La2GeBr2 (P-3m1) by PET-OMAD-S+D3(BJ) (machine-learned potential) (remark: doubtful: it relaxed to a cell whose proportions differ from the given one's by over 8%) => bulk modulus 33 GPa